{"compound": "6-layer stack of BN in Ab Bc Ca Ab Ca Ab stacking", "system": "atomic planes listed from the bottom, A/B/C for anions and a/b/c for cations", "method": "r2SCAN+rVV10", "remark": "not checked against measurements", "share of the valence band maximum on layer 6 from the bottom [%]": 0.00, "conduction band minimum relative to the vacuum above (at M) [eV]": -1.111, "share of the conduction band minimum on layer 1 from the bottom [%]": 2, "share of the conduction band minimum on layer 2 from the bottom [%]": 12, "share of the conduction band minimum on layer 3 from the bottom [%]": 26, "share of the conduction band minimum on layer 4 from the bottom [%]": 45}